First-principles data

- N2 Ti4 Zr1 (#166), V_Ti[0] (site 1 of 2), 28-atom cell, μ_i = μ_i(pure element): MACE-MPA-0 (machine-learned potential) defect formation enthalpy ΔH_f 3.31 eV
- In3 Te1 (#166), H_i[0], 28-atom cell, μ_i = μ_i(pure element): hybrid DFT (HSE06) (remark: doubtful: it includes the strain energy of another functional's geometry) defect formation enthalpy ΔH_f 1.00 eV
- Pd14 Sn1 Ti1 (#123), Ti_Pd[0] (site 3 of 5), 32-atom cell, μ_i = μ_i(pure element): rev-vdW-DF2 (remark: doubtful: it includes the strain energy of another functional's geometry) defect formation enthalpy ΔH_f -2.48 eV
- Ir3 Ni1 (#47), Ni_Ir[0] (next to 10 Ir and 2 Ni), Ir-rich environment, 32 atoms per supercell: DFT (r2SCAN) defect formation enthalpy ΔH_f 0.26 eV
- Co2 Mo3 N1 (#213), V_N[0], 24-atom cell, μ_i = μ_i(pure element): r2SCAN+rVV10 defect formation enthalpy ΔH_f 2.17 eV
- Ga2 Y3 Zn1 (#164), V_Y[0] (next to 7 Ga and 1 Zn), 36-atom cell, μ_i = μ_i(pure element): DFT-LDA (remark: doubtful: it includes the strain energy of another functional's geometry) defect formation enthalpy ΔH_f 2.08 eV
- BaGeP2 (I-42d), neutral Ge-on-P antisite, 32-atom cell, from the pure elements: r2SCAN+SOC (remark: doubtful: it includes the strain energy of another functional's geometry) defect formation enthalpy ΔH_f 1.46 eV
- Co2 Mn1 Mo1 (#123), V_Mo[0], 32-atom cell, μ_i = μ_i(pure element): DFT (r2SCAN) (remark: doubtful) defect formation enthalpy ΔH_f 2.84 eV
- As3 Ga5 In1 P3 (#156), V_Ga[0] (site 5 of 5), 36-atom cell, μ_i = μ_i(pure element): DFT (PBEsol) (remark: doubtful) defect formation enthalpy ΔH_f 3.14 eV
- Ba2 S4 Si1 (#40), S_Si[0], 28-atom cell, μ_i = μ_i(pure element): DFT (PBEsol) defect formation enthalpy ΔH_f 3.98 eV
- Ti2SiGe3 (C222), neutral Ge-on-Si antisite, 36-atom cell, from the pure elements: DFT (PBEsol) defect formation enthalpy ΔH_f 0.17 eV
- Ag5 Al4 (#139), V_Ag[0] (next to 6 Ag and 6 Al), Al-rich environment, 27 atoms per supercell: SG4 (remark: doubtful: it includes the strain energy of another functional's geometry) defect formation enthalpy ΔH_f 0.78 eV
- Mo2 S10 Ta2 W1, W_Ta[0] (site 1 of 2) in a sheet, 30-atom cell, μ_i = μ_i(pure element): r2SCAN+D3(BJ) defect formation enthalpy ΔH_f 0.82 eV
- VFe4Al3 (P4/mmm), neutral Al vacancy (site 1 of 2), 32-atom cell, from the pure elements: DFT (r2SCAN) (remark: doubtful) defect formation enthalpy ΔH_f 1.92 eV
- In1 Ir2 Mg1 (#123), H_i[0], 32-atom cell, μ_i = μ_i(pure element): hybrid DFT (HSE06) (remark: doubtful: it includes the strain energy of another functional's geometry) defect formation enthalpy ΔH_f -0.24 eV
- Ag1 S4 Sc1 Zr1 (#74), V_Ag[0], 28-atom cell, μ_i = μ_i(pure element): DFT-LDA (remark: doubtful: it includes the strain energy of another functional's geometry) defect formation enthalpy ΔH_f 1.28 eV
- ordered Mg0.5Zn0.5Rh (#123), Mg_Zn[0], 32-atom cell, μ_i = μ_i(pure element): optB88-vdW (remark: doubtful: it includes the strain energy of another functional's geometry) defect formation enthalpy ΔH_f -0.16 eV
- Ag3 S3 Se1 V1 (#160), neutral interstitial vanadium, 32-atom cell, μ_i = μ_i(pure element): DFT (PBEsol) defect formation enthalpy ΔH_f 1.37 eV
- Au3 Ba1 Bi3 (#176), V_Au[0], 28-atom cell, μ_i = μ_i(pure element): DFT-LDA (remark: doubtful: it includes the strain energy of another functional's geometry) defect formation enthalpy ΔH_f 0.88 eV
- Al5 As3 B1 N3 (#156), V_N[0] (site 1 of 3), 48-atom cell, μ_i = μ_i(pure element): hybrid DFT (HSE06) (remark: doubtful: it includes the strain energy of another functional's geometry) defect formation enthalpy ΔH_f 3.65 eV
- Al5 Ga1 Sb6 (#146), Ga_Al[0] (site 2 of 3), 48-atom cell, μ_i = μ_i(pure element): r2SCAN+D3(BJ)-ATM+SOC (remark: doubtful: it includes the strain energy of another functional's geometry) defect formation enthalpy ΔH_f 0.07 eV
- ordered Cs0.5K0.5NaTe (#99), V_Cs[0], 24-atom cell, μ_i = μ_i(pure element): MACE-MPA-0 (machine-learned potential) defect formation enthalpy ΔH_f 1.87 eV
- Hf2 N3 V1 (#164), Hf_V[0], 24-atom cell, μ_i = μ_i(pure element): LAK (remark: doubtful: it includes the strain energy of another functional's geometry) defect formation enthalpy ΔH_f -1.29 eV
- Nb1 Pt6 Sn1 (#123), V_Pt[0] (next to 4 Nb and 8 Pt), 32-atom cell, μ_i = μ_i(pure element): BEEF-vdW (remark: doubtful: it includes the strain energy of another functional's geometry) defect formation enthalpy ΔH_f 1.22 eV